BaN2Ti (space group P4/nmm), at 300 K by r²SCAN → phonon frequency at 50% of cumulative κ_lat (grain size 100 nm) 99 cm⁻¹, phonon frequency at 90% of cumulative κ_lat (grain size 100 nm) 450 cm⁻¹
B3KO6Zn (space group P-1), at 300 K by r²SCAN → phonon frequency at 50% of cumulative κ_lat (grain size 100 nm) 56 cm⁻¹, phonon frequency at 90% of cumulative κ_lat (grain size 100 nm) 173 cm⁻¹
O6Rb2TeTi (space group R3), at 600 K by r²SCAN → phonon frequency at 50% of cumulative κ_lat (grain size 100 nm) 55 cm⁻¹, phonon frequency at 90% of cumulative κ_lat (grain size 100 nm) 194 cm⁻¹
Cu2WO4 (space group P-1), at 300 K by r²SCAN → phonon frequency at 50% of cumulative κ_lat (grain size 100 nm) 40 cm⁻¹, phonon frequency at 90% of cumulative κ_lat (grain size 100 nm) 240 cm⁻¹
Ba5Ru2O9Br2 (space group P63/mmc), at 300 K by r²SCAN → phonon frequency at 50% of cumulative κ_lat (grain size 100 nm) 47 cm⁻¹, phonon frequency at 90% of cumulative κ_lat (grain size 100 nm) 341 cm⁻¹
MnS6Sc2Zr (space group R3), at 300 K by r²SCAN → phonon frequency at 50% of cumulative κ_lat (grain size 100 nm) 64 cm⁻¹, phonon frequency at 90% of cumulative κ_lat (grain size 100 nm) 171 cm⁻¹
ZnPo (space group F-43m), at 300 K by r2SCAN+rVV10 → phonon frequency at 50% of cumulative κ_lat (grain size 100 nm) 37 cm⁻¹, phonon frequency at 90% of cumulative κ_lat (grain size 100 nm) 77 cm⁻¹
Pb3TiO5 (space group P21), at 300 K by r²SCAN → phonon frequency at 50% of cumulative κ_lat (grain size 100 nm) 30 cm⁻¹, phonon frequency at 90% of cumulative κ_lat (grain size 100 nm) 326 cm⁻¹
SrScO(BO3) (space group Pnma), at 300 K by r²SCAN → phonon frequency at 50% of cumulative κ_lat (grain size 100 nm) 90 cm⁻¹, phonon frequency at 90% of cumulative κ_lat (grain size 100 nm) 223 cm⁻¹
Cd2OSe (space group Pnma), at 300 K by r²SCAN → phonon frequency at 50% of cumulative κ_lat (grain size 100 nm) 49 cm⁻¹, phonon frequency at 90% of cumulative κ_lat (grain size 100 nm) 173 cm⁻¹
B7FMg3O13 (space group R3c), at 300 K by r²SCAN → phonon frequency at 50% of cumulative κ_lat (grain size 100 nm) 122 cm⁻¹, phonon frequency at 90% of cumulative κ_lat (grain size 100 nm) 272 cm⁻¹
MgNi2O4 (space group I41/amd), at 300 K by r2SCAN+U → phonon frequency at 50% of cumulative κ_lat (grain size 100 nm) 119 cm⁻¹, phonon frequency at 90% of cumulative κ_lat (grain size 100 nm) 345 cm⁻¹